Formula & Case & Functional & Remark & Result \\
\hline
MgAl$_2$O$_4$ (amorphous) & reaction Al-O + HF → Al-F + H-O of one molecule with one Al-O bond, attack on Al with 5 O ligands, at one bond of length 1.84 Å selected for a low TS, leaving O attached to 2 Al and 1 Mg at 94° and 141° relative to the bond & r2SCAN on r2SCAN+rVV10 geometries & barely checked against measurements; a learned potential made the glass; probably about 0.2 eV too low, to judge by coupled cluster on molecules; the search is unsure in glasses with a metal; the attacked bond doesn't fully break & TS energy (relative to the isolated molecule and bare glass) -0.11 eV; activation barrier ΔE‡ referenced to the molecule's most stable precursor state at the bond 0.26 eV \\
a-AlOF & ligand transfer F* + HCOOH → HCOO* + HF, which hands HCOO to a top Al atom (originally bonded to 4 F and 2 O), 1.39 nm² surface cell & rev-vdW-DF2//r2SCAN+rVV10 & r2SCAN+rVV10 missed its lab check on barriers; a higher saddle may lie on the way; one site of one small amorphous model; the barrier may be largely the molecule's release from another site; the starting site has a lower form & E$_{TS}$ − E$_{separated}$ reactants 0.47 eV; reverse activation energy from an intermediate 0.56 eV \\
GeSe (amorphous) & reaction Ge-Se + HF → Ge-F + H-Se of one molecule with one Ge-Se bond, one typical bond, r = 2.4 Å, θ(Ge–Se–Ge) = 98°, nearest neighbors of attacked Ge: 4 Se, of leaving Se: 2 Ge & PBE0-D3(BJ) on r2SCAN+rVV10 geometries & barely checked against measurements; a learned potential made the glass; probably about 0.2 eV too low, to judge by coupled cluster on molecules; the highest of 2 saddles & TS energy (relative to the isolated molecule and bare glass) 1.37 eV; activation barrier ΔE‡ referenced to the molecule's most stable precursor state at the bond 1.58 eV \\
La$_2$O$_3$ (amorphous) & reaction La-O + H2O → La-OH + H-O of one molecule with one La-O bond, one typical reaction site, bond length 2.34 Å, first shell of the attacked La: 7 O, of the leaving O: 4 La at 96°, 102° and 102° to the bond & rev-vdW-DF2 on r2SCAN+rVV10 geometries & barely checked against measurements; a learned potential made the glass; other bonds change too; probably about 0.2 eV too low, to judge by coupled cluster on molecules; the search is unsure in glasses with a metal; the attacked bond doesn't fully break & TS energy (relative to the isolated molecule and bare glass) 0.39 eV \\
Si(100)-(2×1), with one H on each dimer atom & etch step (*Si)2(*SiH)SiH + H2O(g) + NH3(g) → (*Si)2(*SiH)Si(OH) + H2(g) + NH3(g) (H2O replacing H, with NH3 as the proton's relay), 1.18 nm² cell & ωB97M-V//r2SCAN+rVV10 & r2SCAN+rVV10 missed its lab check on barriers; the saddle may be that of another motion & E$_{TS}$ − E$_{separated}$ reactants 0.28 eV \\
BSG oxide with a 4:15 B-to-Si atomic ratio (simulation cell Si$_{30}$B$_8$O$_{72}$) & reaction Si-O + NH3 → Si-NH2 + H-O of one molecule with one Si-O bond, one typical bond, r = 1.61 Å, θ(Si–O–Si) = 153°, nearest neighbors of attacked Si: 4 O, of leaving O: 2 Si & PBE0-D3(BJ) on r2SCAN+rVV10 geometries & barely checked against measurements; the glass is a bond-switching model; probably about 0.2 eV too low, to judge by coupled cluster on molecules & TS energy (relative to the isolated molecule and bare glass) 1.63 eV \\
amorphous Hf2Si2O5N2 & reaction Si-O + H2 → Si-H + H-O of one molecule with one Si-O bond, lowest found in a search over such bonds & r2SCAN+rVV10 & barely checked against measurements; a learned potential made the glass; probably about 0.2 eV too low, to judge by coupled cluster on molecules; the search is unsure in glasses with a metal; the attacked bond doesn't fully break; a higher saddle may lie on the way & TS energy (relative to the isolated molecule and bare glass) 1.26 eV \\
α-SiO$_2$ (quartz) (10$\bar{1}$0) with 7.6 vicinal Si–OH per nm² & etch step (*O)2SiF2 + HF(g) + NH3(g) → (*O)SiF3 + *OH + NH3(g) (HF breaking the Si-O back bond, with NH3 as the proton's relay; once the site has reacted with 1 HF), 1.31 nm² surface cell & HSE06-D3(BJ)//r2SCAN+rVV10 with a CCSD(T) cluster correction & r2SCAN+rVV10 missed its lab check on barriers; a lower path may exist & energy of the transition state with respect to the infinitely separated reactants -0.37 eV; reverse activation energy from an intermediate 0.15 eV \\
(2×1)-reconstructed Ge(100) carrying one H on every dimer atom & etch step (*Ge)GeBr3 + Br(g) → *Ge• + GeBr4(g) (Br• breaking the last Ge-Ge back bond; once the site has reacted with 2 HBr), 1.28 nm² surface cell & RPBE//r2SCAN+rVV10 & r2SCAN+rVV10 missed its lab check on barriers; a barrierless path may exist; its electronic state is in doubt; semilocal DFT tends to lower or remove radicals' barriers; without the halogen atom's spin-orbit coupling & E$_{TS}$ − E$_{separated}$ reactants -0.28 eV \\
WO$_3$ (amorphous) & reaction W-O + HF → W-F + H-O of one molecule with one W-O bond, one typical bond, r = 1.93 Å, θ(W–O–W) = 109°, nearest neighbors of attacked W: 6 O, of leaving O: 2 W & rev-vdW-DF2 on r2SCAN+rVV10 geometries & barely checked against measurements; a learned potential made the glass; its cells are open ones, with large voids; probably about 0.2 eV too low, to judge by coupled cluster on molecules; the search is unsure in glasses with a metal; the attacked bond doesn't fully break & TS energy (relative to the isolated molecule and bare glass) 0.44 eV; activation barrier ΔE‡ referenced to the molecule's most stable precursor state at the bond 0.83 eV \\
hydrogenated a-Si containing 10 atomic percent hydrogen (represented by H$_{12}$Si$_{108}$) & reaction Si-Si + HBr → Si-Br + H-Si of one molecule with one Si-Si bond, lowest among the bonds of this kind examined & r2SCAN on r2SCAN+rVV10 geometries & barely checked against measurements; a learned potential made the glass; some cells of the glass have a lower form; probably about 0.2 eV too low, to judge by coupled cluster on molecules; the molecule may have easier ways to react; the attacked bond doesn't fully break & TS energy (relative to the isolated molecule and bare glass) 0.22 eV \\
Zr$_2$Al$_2$O$_7$ (amorphous) & reaction Zr-O + NH3 → Zr-NH2 + H-O of one molecule with one Zr-O bond, one typical site: 2.02 Å bond, attacked Zr with 7 O neighbors, leaving O with 1 Al and 2 Zr neighbors, angles to the bond 106° and 121° & rev-vdW-DF2 on r2SCAN+rVV10 geometries & barely checked against measurements; a learned potential made the glass; other bonds change too; probably about 0.2 eV too low, to judge by coupled cluster on molecules; the search is unsure in glasses with a metal; the attacked bond doesn't fully break; includes a lasting rearrangement of the glass & TS energy (relative to the isolated molecule and bare glass) 3.39 eV \\
Ta$_2$O$_5$ (amorphous) & reaction Ta-O + CH3OH → Ta-OCH3 + H-O of one molecule with one Ta-O bond, one site selected for a low-lying transition state and product, d(Ta–O) = 1.97 Å, ∠Ta–O–Ta = 171°, attacked Ta with 6 O neighbors, leaving O with 2 Ta & PBE0-D3(BJ) on r2SCAN+rVV10 geometries & barely checked against measurements; a learned potential made the glass; other bonds change too; probably about 0.2 eV too low, to judge by coupled cluster on molecules; the search is unsure in glasses with a metal; the attacked bond doesn't fully break & TS energy (relative to the isolated molecule and bare glass) 0.27 eV; activation barrier ΔE‡ referenced to the molecule's most stable precursor state at the bond 0.48 eV \\
β-Si$_3$N$_4$(0001) with a mixed termination of 6.0 NH$_2$ nm⁻² and 6.0 NH nm⁻² & etch step (*N)2(*NH)SiH + HCl(g) → (*N)2(*NH)SiCl + H2(g) (HCl replacing H), 1.50 nm² surface cell & HSE06-D3(BJ)//r2SCAN+rVV10 with a CCSD(T) cluster correction & r2SCAN+rVV10 missed its lab check on barriers; a higher saddle may lie on the way & energy of the transition state with respect to the infinitely separated reactants 1.09 eV; reverse barrier height measured from the adsorbed product state 2.15 eV \\
Si$_4$O$_5$N$_2$ (amorphous) & reaction Si-O + H2 → Si-H + H-O of one molecule with one Si-O bond, for one representative 1.65 Å Si–O bond, attacked Si coordinated by 2 O and 2 N, leaving O by 2 Si, Si–O–Si angle 139° & r2SCAN on r2SCAN+rVV10 geometries & barely checked against measurements; a learned potential made the glass; probably about 0.2 eV too low, to judge by coupled cluster on molecules; the highest of 2 saddles & TS energy (relative to the isolated molecule and bare glass) 2.77 eV; activation barrier ΔE‡ referenced to the molecule's most stable precursor state at the bond 2.54 eV \\
Al$_3$O$_3$N (amorphous) & reaction Al-N + NH3 → Al-NH2 + H-N of one molecule with one Al-N bond, at a 1.91 Å scissile bond chosen as representative, where the attacked aluminum has 1 O and 3 N ligands and the leaving nitrogen binds 4 Al, its other bonds at 87°, 113° and 114° to this one & r2SCAN on r2SCAN+rVV10 geometries & barely checked against measurements; a learned potential made the glass; other bonds change too; probably about 0.2 eV too low, to judge by coupled cluster on molecules; the search is unsure in glasses with a metal; the attacked bond doesn't fully break & TS energy (relative to the isolated molecule and bare glass) 3.66 eV \\
As$_2$Se$_3$ (amorphous) & reaction As-As + HF → As-F + H-As of one molecule with one As-As bond, representative 2.46 Å As–As bond, attacked As with 2 Se + 1 As neighbours, leaving As with 2 Se + 1 As at 88° and 105° to the bond & r2SCAN on r2SCAN+rVV10 geometries & barely checked against measurements; a learned potential made the glass; probably about 0.2 eV too low, to judge by coupled cluster on molecules; the highest of 2 saddles & TS energy (relative to the isolated molecule and bare glass) 1.66 eV; activation barrier ΔE‡ referenced to the molecule's most stable precursor state at the bond 1.96 eV \\
amorphous SiOCN with 11% H (modelled as Si40O40N18C10H14) & reaction Si-N + HBr → Si-Br + H-N of one molecule with one Si-N bond, mean over 3 typical bonds & rev-vdW-DF2 on r2SCAN+rVV10 geometries & barely checked against measurements; the glass is a bond-switching model; probably about 0.2 eV too low, to judge by coupled cluster on molecules; many such bonds gave no path; at some sites the attacked bond doesn't fully break & TS energy (relative to the isolated molecule and bare glass) 1.66 eV; activation barrier ΔE‡ referenced to the molecule's most stable precursor state at the bond 2.14 eV \\
Nb$_2$O$_5$ (amorphous) & reaction Nb-O + H2 → Nb-H + H-O of one molecule with one Nb-O bond, 3 typical bonds, averaged & rev-vdW-DF2 on r2SCAN+rVV10 geometries & barely checked against measurements; a learned potential made the glass; probably about 0.2 eV too low, to judge by coupled cluster on molecules; the search is unsure in glasses with a metal; reducing the cations instead may be far more favourable; at some sites the attacked bond doesn't fully break; at some sites a higher saddle may lie on the way & TS energy (relative to the isolated molecule and bare glass) 1.77 eV \\